DFT results

Task: estimate the GGA-PBEsol result for Mg3RuPd2Pb3 (space group P-62m) (on the lattice of Mg3RuPd2Sn3).
Answer: N(E) within ~0.2 eV of EF 0.449 states/eV per atom

Task: estimate the r²SCAN result for fluorite-type SnO2 (space group Fm-3m).
Answer: formation enthalpy -1.6 eV/atom
Experiment gives SnO2 (tetragonal, P42/mnm) a formation enthalpy of -581 kJ/mol (293 K).